When Sn2AsPS6 (space group R3) is calculated with hybrid DFT (HSE06) (remark: doubtful: it includes the strain energy of another functional's geometry), the mixing energy relative to SnPS3 and SnAsS3 in the R-3 structure is 0.601 meV atom⁻¹.